First-principles data

| Compound | Space group | System | Theory | Remark | Result |
|---|---|---|---|---|---|
| SnLa3O2 | #139 | - | HSE06 | doubtful: it includes the strain energy of another functional's geometry | formation energy per atom -2.34 eV/atom |
| Ga2S2Te | #109 | +1% [100] uniaxial strain, lateral dimensions fixed | r2SCAN | - | strain energy 0.419 meV/atom; uniaxial stress (tension positive) 0.650 GPa |
| FeBe5 | #216 | +3% [001] uniaxial strain, lateral dimensions fixed | HSE06 | - | density of states N(E) averaged over approximately EF ± 0.2 eV 0.165 states/eV per atom; spin polarization near the Fermi level -44.74 %; maximum spin magnetic moment on a single atom 2.546 μB |
| MnZn13 | C2/m | - | HSE06 | - | theoretical bandgap 0.00 eV |